Calculated properties

We ran HSE06 hybrid DFT on Ba on Zn's site in ZnInGaO4 (space group R3m) and found that its nearest-neighbor Ba-O distance (charge state +1) is 2.31 Å and its Ba off-site displacement, q = +1 is 0.33 Å.
When interstitial H near the Si₃N₄/GaN interfaces on both polar faces (GaN(0001) Ga-face/amorphous Si₃N₄, interface 1, 2.7 Å into the Si₃N₄, bonds to 1 N (q = +2), to 1 Si (q = -1), EF at EV of GaN, chemical potential from H₂ molecules) is calculated with r2SCAN meta-GGA (remark: one site in one model; the defect moves or rebonds away from this site; not checked against measurements), the E_form(q = +2) is -1.39 eV and the E_form(q = +1) is -1.95 eV.
When an O atom (neighbours Zn at 1.88 Å (which has 4 O), Zn at 1.99 Å (5 O), Zn at 2.03 Å (5 O), Zn at 2.13 Å (5 O)) in amorphous In-Zn oxide (In:Zn = 1:5) (defect-free, quenched sample 4, 1 eV broadening, energy scale calibrated to ZnO's measured peak) is calculated with r2SCAN with half a core hole (remark: not checked against measurements; a learned potential made the glass), the O K-edge XANES peak height (absolute cross section, peak 1 of 3) is 1.01 Mb, the σ_abs at O K-edge peak 2 of 3 is 0.82 Mb and the O K-edge XANES intensity at the top of peak 3 of 3 (as a cross section) is 0.83 Mb.
When the removal of one surface atom as AsCl3(g) on In₀.₅Ga₀.₅As (110) surface, bare before adsorption, with 2.7 × 10¹⁴ Cl atoms/cm² adsorbed (cell area 1.46 nm²) is calculated with HSE06//r2SCAN+rVV10 (remark: not checked against measurements; a rebuilt layer, which a real surface needn't reach; an upper bound; the alloy is an ordered stand-in), the ΔE_removal at the most favorable site found, with any ligands drawn from the surface is 3.71 eV.
We ran r2SCAN meta-GGA on substitutional mercury on the germanium site in rutile germanium(IV) oxide (space group P4₂/mnm) (spin magnetic moments of 1 and 2 μB in charge states +1 and 0, respectively) (remark: one charge would lose its carrier to a band; from an extrapolated curve; such values missed their lab check) and found that its Franck–Condon relaxation energy in charge state +1 after a vertical transition from charge state 0 is 0.66 eV and its Huang–Rhys factor in charge state +1, starting from the geometry of charge state 0 is 10.
We ran HSE06 hybrid DFT on Ag on Al's site in wurtzite AlN (space group P63mc) (charge -1, spin 1/2, about C3v symmetry, nucleus: Al with 4 N at 1.86 to 1.91 Å, 1.86 Å from the atom with the most spin, mean of 3 alike) (remark: the isotropic part lacks core polarization) and found that its a_iso(²⁷Al) is -14.8 MHz and its ²⁷Al anisotropic hyperfine constant b (A∥ = a + 2b) is 0.46 MHz.
We ran ωB97M-V/SMD//B3LYP-D4 with 12 explicit outer waters on the aqueous species AsO₂(C₆H₄O₂)³⁻ (trigonal pyramidal, singlet, ligand bound by 1 phenolic O; ligand, in any protonation state: catecholate) and found that its total IAO charge of the explicit outer hydration shell is -1.06 e.
We ran a mean-field microkinetic model on r2SCAN+rVV10//rev-vdW-DF2 (worse than guessing on published processes) on thermal ALD of ZrSi₂ on Si-terminated ZrSi₂(021) (setting with c < a < b) by sequential exposure to ZrF₄ and then SiH₂Cl₂ (doses: 10 Pa for 2 s then 100 Pa for 10 s, with 5 s purges) (remark: this model missed its lab check; some by-products' volatility is assumed; self-limited growth) and found that its net Si GPC at 400 °C is 0.32 atoms/nm² and its net Zr GPC at 400 °C is 0.21 atoms/nm².
We ran RPBE ΔSCF on r2SCAN+rVV10 geometries on a C atom (bonded to 3 H and C) of intact adsorbed Pt(MeCp)Me3 on Co(0001) (clean surface) (adsorbed at an areal density of 1.19/nm²) (remark: its lab check passed, but had no case like this; at best metastable, as a reacted form is lower) and found that its C 1s binding energy (referenced to the Fermi level, calibrated to one measured line) is 285.14 eV.
When the band of the symmetric C-H stretch of CH3 bonded to Si (3 modes per cell) at the reacting site after the step SiMe3(NMe2) → SiMe3* + NMe2* on clean monoclinic ZrO₂(1̄11) surface (simulation cell of 1.3 nm²) is calculated with rev-vdW-DF2 (remark: not checked against measurements; the product may have lower forms), the IIR per cell (E ⊥ surface) is 1.2 km/mol.
We ran HSE06 hybrid DFT on substitutional palladium on the gallium site in zinc blende gallium monophosphide (spin magnetic moments of 2 and 1 μB in charge states -1 and -2, respectively) (remark: the spin is unsure) and found that its generalised configuration coordinate offset ΔQ between the -1 and -2 charge states is 2.37 amu^½ Å and its maximum ionic displacement between the -1 and -2 charge states is 0.10 Å.
We ran r2SCAN+rVV10 on the band of the umbrella of CH3 bonded to Si (3 modes per cell) at the reacting site before the step O-SiMe3* + ZrCl4 → O-ZrCl3* + SiMe3Cl (earlier: SiMe3(NMe2) binds at O-H and loses NMe2 as HNMe2) on hydroxylated α-cristobalite SiO₂(101) (single silanols, 4.9 OH/nm²) (simulation cell of 1.6 nm²) (remark: such values missed their lab check in r2SCAN+rVV10) and found that its minimum harmonic wavenumber among the band's modes is 1268 cm-1 and its ω_harm (highest mode of the band) is 1279 cm-1.
We ran r2SCAN+rVV10 on the reaction S(g) → S(surface) on Al(100) slab, initially bare, with S surface coverage of 0.8 atoms per square nanometre (cell area 1.27 nm²) (remark: this method missed its lab check) and found that its mean energy change of the reaction on going from zero to this coverage is -4.85 eV.
We ran r2SCAN meta-GGA on N migration by the interstitial mechanism in Ag (space group Fm-3m) (at the highest saddle for diffusion in three dimensions, N next to 4 Ag) and found that its lower local-mode energy ħω_⊥ of nitrogen transverse to the path (frozen host) is 60 meV and its ħω of N (stiffer of two modes perpendicular to the path, fixed host) is 60 meV.
When a surface Si atom (bonded to 4 Ti and 3 Si, and to N of the adsorbate; 0.1 Å below the adsorbate-free surface's top heavy atom) beside intact adsorbed NH on bare C54-TiSi2(001) (coverage 0.64 per nm²) is calculated with r2SCAN on r2SCAN+rVV10 geometries (remark: the thin slab distorts; the surface is metastable, as it has a lower form), the Si Bader charge (ground state) is 0.23 e and the final-state Bader charge of Si, including the core-hole charge is -0.32 e.
We ran HSE06 hybrid DFT on Cl on C's site next to interstitial H in 4H-SiC (space group P63mc) (on the hexagonal site of C, net spin 0 μB at charge 0 and 1 μB at charge -1) (remark: a lower electronic state was found; depends on the cell's size; such values missed their lab check) and found that its emission FWHM at 0 K for hole capture in charge state -1 is 0.40 eV.